LiTaO3 (space group R3c), cleavage through a sheet of interstitial H in the (01-12) plane, LiNbO3-type structure, 7.12 H per nm² or 2 per primitive cell of the plane, neutral cell, cut between atomic planes 1.03 Å apart, with Li outermost on one side and O on the other by r2SCAN meta-GGA (remark: not checked against measurements; may depend on the slab's thickness) → change in the rigid work of separation per H atom (from the pure crystal's) -0.91 eV